Calculations on TiRh5Zn2 (I4/mmm, no. 139) with r2SCAN yield a mean atomic volume of 14 Å3/atom.